Calculated properties

Within vdW-DF-cx, NbSe2Br2 in C2/m is found to have a calculated smallest direct band-gap energy E_g,dir of 0.68 eV.

Within r2SCAN+rVV10, LiErSe2 in R-3m is found to have a formation energy from the elements of -1.96 eV atom⁻¹.

Within r2SCAN+rVV10, thallous chloride (TlCl) in Cmcm is found to have a calculated density of 6.78 g/cm^3, an energy relative to competing phases of 14 meV/atom and a cohesive energy of 3.03 eV atom⁻¹. As measured, TlCl (Pm-3m) has a density of 7 g/cm³ (288 to 298 K) and a cohesive energy of 508 kJ/mol (heats of formation).

Within HSE06, Ag3CuI4 in P-43m is found to have a calculated bandgap energy of 2.43 eV.